DFT results

crystal & system & functional & remark & result \\
\hline
Si(100)-(2×1) with 0.5 ML OH and 0.5 ML H, one of each per dimer, every OH on the same side of the dimer row & reaction O-H* + O-HfCl3* → (O)2HfCl2* + HCl (later ligand exchange; following O-H* + HfCl4 → O-HfCl3* + HCl; the grafted Hf is bonded to one O and one OH of the surface), 1.18 nm² simulation cell & r2SCAN+rVV10 & - & d(H–Cl) at the TS (bond formed) 1.44 Å; TS bond length of the O–H bond that is cleaved 1.37 Å; TS bond length of the Hf–Cl bond that is cleaved 2.77 Å; lower bound on the imaginary frequency of the transition state 370 cm^-1 \\
the aqueous equilibrium [Ga(H2O)6]³⁺ + C4H2O4²⁻ ⇌ [Ga(C4H2O4)(H2O)4]⁺ + 2 H2O & ligand, in any protonation state: maleate & r2SCAN-D4/SMD//B3LYP-D4 with no outer waters & the same calculation in ωB97M-V/SMD missed its lab check; the method's mean absolute error on like measurements is 8.8 log units & base-10 logarithm of the binding constant K at 25 °C 21.4 \\
cyclo[C(CH2CH2)CH(O)CHCHCHCH] adsorbed on Ru(10-11) & - & optB88-vdW//rev-vdW-DF2 & the same calculation in rev-vdW-DF2 missed its lab check & E$_f$ [CH$_4$(g)/H$_2$O(g)/H$_2$(g) reference] 5.70 eV \\
the reaction Si2H6* → 2 SiH3* on Si-terminated Mo5Si3(110) & - & harmonic transition-state theory on RPBE//rev-vdW-DF2 & it probably has a faster way to split; a reactant or product has no intact minimum & base-10 logarithm of the per-site reverse rate constant in s⁻¹ at 300 °C and unit coverages -3.4 \\